Ag replacing Si (AgSi) (site 1 of 3) in ordered Sn0.25Si0.75O2 (space group Pmmm, #47) (1 out of 9) was studied in DFT (LDA) (remark: doubtful: the moment doesn't fit the electron count, so bands are partly filled on this k-mesh), where its total spin moment per cell equals 0.870 Bohr magnetons and its maximum atom-resolved spin moment equals 0.298 Bohr magnetons.

Zn replacing In (ZnIn) (site 3 of 4) in ordered InSe0.75S0.25 (space group P3m1, #156) (1 out of 16) was studied in PBEsol+D3(BJ) (remark: doubtful: a missing or small moment may come from starting with too little spin, or none), where its total spin moment per cell equals 0.000 Bohr magnetons and its maximum atom-resolved spin moment equals 0.000 Bohr magnetons.

Within PBEsol+D3, As substituting for S (site 3 of 4) in Sb4S4BrI3 (space group Pm) (1 in 8) (remark: doubtful: the moment doesn't fit the electron count, so bands are partly filled on this k-mesh) is found to have a total spin moment per cell of 0.868 Bohr magnetons and a maximum atom-resolved spin moment of 0.215 Bohr magnetons.

Cl replacing Se (ClSe) (site 1 of 2) in tungsten sulfoselenide (WSeS) (space group P-6m2, #187) (with 25% chlorine) was studied in DFT (LDA) (remark: doubtful), where its total spin moment per cell equals 0.000 Bohr magnetons and its maximum atom-resolved spin moment equals 0.000 Bohr magnetons.